PBEsol run on Cr3C2 (space group Cmcm), Fe atom occupying a Cr lattice site (Fe_Cr) (site 2 of 2), 1 in 18 finished: ΔE_sub = 0.67 eV
r²SCAN run on AuCu3 (space group I4/mmm), neutral Cu vacancy (V_Cu) (site 1 of 2), 32-atom cell, Cu-rich finished: E_f = 0.84 eV
r²SCAN run on Ta3GaC2 (space group P6_3/mmc), neutral Ga vacancy (V_Ga), 48-atom cell finished: average nearest-neighbor outward relaxation at the defect site = -0.015 Å, maximum host-atom displacement = 0.075 Å
r2SCAN+SOC run on In5Ga2Sn4 (space group C2/m), Ge atom occupying a Sn lattice site (Ge_Sn) (8-fold site), 1 in 12 (remark: doubtful: it includes the strain energy of another functional's geometry) finished: ΔE_sub = 0.30 eV
HSE06 run on CaMnOS (space group Cmc21), (100) surface, 7.5 Å film (remark: not the ground state; doubtful: the cells may differ in a second way, such as a distortion that only some of them made, so their differences needn't come from the stated change) finished: surface energy γ = 0.64 J/m2
WC run on MnFeAl4 (space group P4/mmm), (101) surface, 11.3 Å film (remark: doubtful: it includes the strain energy of another functional's geometry) finished: surface energy γ = 2.30 J/m2
LDA run on LaAuCu4 (space group F-43m) finished: DOS within ~0.4 eV of EF = 0.463 states/eV per atom
HSE06 run on Ca2SnSe4(010) (space group Pbam), 11.7 Å film finished: ionisation energy = 5.64 eV